Simulation summary

1. NaNbO3 (R3c), lead on the sodium site (Pb_Na), 1 in 8: GGA-PBEsol (remark: doubtful) substitution energy E_sub 2.16 eV
2. ScAgZn2 (F-43m), magnesium on the silver site (Mg_Ag), 1 in 8: GGA-PBEsol substitution energy E_sub 0.45 eV